- Au₆Ag₅Ge (space group Immm, orthorhombic), (001) face, film 12.2 angstroms in thickness: SG4 (remark: doubtful: it includes the strain energy of another functional's geometry) E_surf 1.2 J m⁻²
- TiCoAl₂ (space group P4/mmm, tetragonal), neutral cobalt-on-titanium antisite (Co(Ti)), 32-atom host supercell: MVS DOS within ~0.4 eV of EF 0.680 states/eV per atom, spin polarization near EF -15.71 %, cell spin magnetic moment 6.338 μB, maximum spin magnetic moment on a single atom 1.896 μB
- Hf₂Co₅B₄ (space group Fmmm, orthorhombic): r2SCAN meta-GGA DOS within ~0.4 eV of EF 0.477 states/eV per atom
- V₂Ru₃Ge₂ (space group R3m, rhombohedral), (112̄0) face, film 6.2 angstroms in thickness: HISS (remark: doubtful) electron affinity 4.4 eV